Computed values

Calculations on a near-interface C vacancy at nitrided SiO2 on the polar faces of 4H-SiC (6.4 Å into the 4H-SiC from interface 1, the Si face, (0001), of 4H-SiC against nitrided SiO2, at a site bonded to 4 Si) with TASK (remark: one site in one model; the same calculation in HSE06 missed its lab check) yield an effective correlation energy U for defect charge q = +1 of 0.04 eV, an effective correlation energy U for defect charge q = 0 of 1.30 eV and an effective correlation energy U for defect charge q = -1 of -0.12 eV.
Calculations on an O vacancy near the interface of orthorhombic HfO2(100) on amorphous SiO2 (interface 1, 0.7 Å deep in orthorhombic HfO2, Hf coordination 2) with r²SCAN (remark: one site in one model; a lower state of another sort isn't counted; the same calculation in HSE06 missed its lab check) yield an effective correlation energy U for defect charge q = +1 of 0.55 eV.
With TASK, we obtain for an O vacancy near the interfaces of HfO2 over SiO2 on Si(001) (second SiO2/HfO2 interface (3), 1.7 Å into the amorphous SiO2, at a site bonded to 2 Si) (remark: one site in one model; not converged with the cell's size; the same calculation in HSE06 missed its lab check) an effective correlation energy U for defect charge q = +1 of -1.95 eV.
With HSE, we obtain for nitrogen vacancy near the SiO2/GaN(1-100) interface (GaN side of interface 1, depth 4.4 Å, 4 Ga first neighbours) (remark: one site in one model; this method missed its lab check) an effective correlation energy U for defect charge q = +2 of -0.05 eV, an effective correlation energy U for defect charge q = +1 of 2.57 eV and an effective correlation energy U for defect charge q = 0 of 0.14 eV.
With HISS, we obtain for near-interfacial O_i defect in an a-Al2O3/a-In3GaZn2O8 stack (2.7 Å into the amorphous In3GaZn2O8 from interface 1, bonded to 1 In + 1 O + 1 Zn at charge +1, bonded to 2 Ga + 1 In at charge -2) (remark: one site in one model; the defect moves or rebonds away from this site; not converged with the cell's size; its depth differs with its charge; the same calculation in HSE06 missed its lab check) an effective correlation energy U for defect charge q = 0 of 1.21 eV.